Calculated properties

With DFT-r2SCAN, we obtain for S incorporated on the O sublattice neighboring H in an interstitial position in monoclinic HfO2 (+3 charge state, on the oxygen site with 3 hafnium neighbors between 2.04 and 2.14 Å) an O Bader charge (one atom, 3.7 Å from the defect center) of -1.30 e, an O Bader charge (one atom, 3.8 Å from the defect center) of -1.30 e, an O Bader charge (one atom, 4.2 Å from the defect center) of -1.35 e, an O Bader charge (one atom, 4.4 Å from the defect center) of -1.36 e and an O Bader charge (one atom, 5.3 Å from the defect center) of -1.33 e.